Computed values

At the GGA-PBEsol level, MgAlInHfO₆ (space group R3, No. 146) shows a volume per atom of 11.0 Å³/atom.

According to r²SCAN, V₂WFe₂ (space group R3̄m, No. 166) (remark: doubtful) has a crystal density of 10.08 g/cc, a ⟨d_NN⟩ of 2.551 Å, an a of 4.172 Å, a lattice constant c of 13.04 Å and a ⟨d_NN⟩ (Fe site, 8-fold coordination) of 2.574 Å.

At the rev-vdW-DF2 level, TaPd₆Bi (space group P4/mmm, No. 123) shows a volume per atom of 16.7 Å³/atom.

According to rev-vdW-DF2, Bi₅SbS₄Te₅ (space group P3m1, No. 156) (ε_biax = +1% in the (0001) plane) has a volume per atom of 30.5 Å³/atom.

At the GW (G0W0@r2SCAN) level, dolomite CaMgC₂O₆ shows a calculated band gap of 8.69 eV.

According to r²SCAN, Pt₃ZnPbSb (space group P2₁/m, No. 11) has a crystal density of 13.74 g/cc and a ⟨d_NN⟩ of 2.662 Å.

According to HISS, Sc₄Po₃Te (space group Pm3̄m, No. 221) has a bulk elastic modulus of 64 GPa.

At the HSE level, ordered NaBr₀.₅I₀.₅ (space group R3̄m, No. 166) shows an a of 4.406 Å, a lattice constant c of 21.59 Å, a crystal density of 3.469 g/cc and a ⟨d_NN⟩ of 3.080 Å.

At the MACE-MPA-0+D3(BJ) (machine-learned potential) level, BiSb₃P₄Te₄ (space group P1, No. 1) shows a bulk elastic modulus of 22 GPa.

According to HSE, Ti₈AgPdZn₂ (space group I4/mmm, No. 139) (+1% axial strain along [001] at fixed cross-section) has a calculated band gap of 0.00 eV.

According to GGA-PBEsol, RbLiSe (space group P4/nmm, No. 129) (+2.4% axial strain along [100] at fixed cross-section) has a ⟨d_NN⟩ of 2.892 Å, a minimum distance from Rb to its nearest neighbors of 3.393 Å and a maximum distance from Rb to its first-shell neighbors of 4.069 Å.

According to HSE, Al2Ti2O7 (space group Fd-3m) has an a of 9.486 Å, a crystal density of 4.072 g/cc and a ⟨d_NN⟩ of 1.951 Å.